{"compound": "monoclinic HfO2", "space_group": "P21/c", "system": "defect pair of carbon replacing oxygen and titanium replacing hafnium (C_O–Ti_Hf), charge +4, at a 3-fold site of O, C1 symmetry, local vibrational mode: the 3rd highest of 3", "method": "PBEsol at r²SCAN's lattice", "remark": "its lab check passed, but had no case like this; may lie within the host's longitudinal optical band", "harmonic frequency [cm⁻¹]": 811}
{"compound": "amorphous SiO2 with 4.1 OH per nm²", "system": "band of the bend of OH bonded to Si (mixed with the Si-O stretch of OH bonded to Si; motion of the slab's own bonds; one mode per cell) at the reacting site after the step O-H* + Si(nPr)Cl3 → O-Si(nPr)Cl2* + HCl, 1.5 nm² cell", "method": "r²SCAN+rVV10", "remark": "such values missed their lab check in r2SCAN+rVV10; one small patch, and a learned potential made the glass; the product may have lower forms", "harmonic vibrational frequency [cm⁻¹]": 960}
{"compound": "clean Ru(0001)", "system": "band of the Mo-F stretch of F bonded to Mo (one mode per cell) at the reacting site after the step MoF6 → MoF5* + F*, computational cell 1.0 nm² in area", "method": "rev-vdW-DF2", "remark": "such values missed their lab check in r2SCAN+rVV10; the product may have lower forms", "harmonic vibrational frequency [cm⁻¹]": 659}
{"compound": "Si-I", "system": "defect pair of substitutional germanium and the hydrogen interstitial (Ge_Si–H_i), charge -1, C3v symmetry, local vibrational mode: the highest of 2, mainly a stretch of Si-H", "method": "HSE06 at r²SCAN's lattice", "remark": "rough, as the stretch pulls hard on its neighbours", "harmonic vibrational frequency (64-site supercell, single k-point) [cm⁻¹]": 1310}
{"compound": "β-Si3N4(0001) with 6.0 NH2 and 6.0 NH per nm²", "system": "band of the bend of NH bonded to two Si (mixed with the antisymmetric Si-N stretch of NH bonded to two Si; the higher in wavenumber of 2 such; 9 modes per cell), 1.5 nm² cell", "method": "r²SCAN+rVV10", "remark": "such values missed their lab check in r2SCAN+rVV10", "intensity-weighted centroid of the harmonic frequencies [cm⁻¹]": 1212, "vibrational wavenumber in the harmonic approximation with hydrogen exchanged for deuterium [cm⁻¹]": 1043}
{"compound": "bixbyite In2O3", "space_group": "Ia-3", "system": "P on In's site, charge +2, C2 symmetry, local vibrational mode: the 2nd highest of 4", "method": "HSE06 at r²SCAN's lattice", "remark": "its lab check passed, but had no case like this", "harmonic frequency [cm⁻¹]": 916}
{"compound": "baddeleyite (ZrO2)", "system": "defect pair of carbon replacing oxygen and magnesium replacing zirconium (C_O–Mg_Zr), charge +4, at a 3-fold site of O, C1 symmetry, local vibrational mode: the 2nd highest of 3", "method": "DFT-r2SCAN", "remark": "its lab check passed, but had no case like this", "harmonic frequency [cm⁻¹]": 1444, "harmonic LVM frequency (defect carbon as ¹³C instead of ¹²C) [cm⁻¹]": 1404}
{"compound": "Ge(100)-(2×1), with one H on each dimer atom", "system": "band of the Mo-Cl stretch of Cl bonded to Mo (mixed with the skeletal bend at Mo bonded to Cl, Ge and two O; one mode per cell) at the reacting site after the step Ge-H* + MoO2Cl2 → Ge-MoO2Cl* + HCl, 1.3 nm² cell", "method": "DFT-PBEsol", "remark": "the product may have lower forms", "harmonic vibrational frequency [cm⁻¹]": 427}
{"compound": "hydroxylated α-Al2O3(0001), with 15.3 bridging OH per nm²", "system": "band of the O-H stretch of OH bonded to two Al (the lower in wavenumber of 2 such; one mode per cell) at the reacting site before the step O-H* + SiMe2(NMe2)2 → O-SiMe2(NMe2)* + HNMe2, 1.4 nm² cell", "method": "rev-vdW-DF2", "remark": "such values missed their lab check in r2SCAN+rVV10", "harmonic vibrational frequency [cm⁻¹]": 3672}
{"compound": "4H-SiC", "space_group": "P63mc", "system": "defect pair of magnesium replacing silicon and the oxygen interstitial (Mg_Si–O_i), 4H polytype, charge -2, C1 symmetry, local vibrational mode: the highest of 2 found about its light atoms, mainly a stretch of C-O", "method": "HSE06 at r²SCAN's lattice", "harmonic frequency [cm⁻¹]": 1268}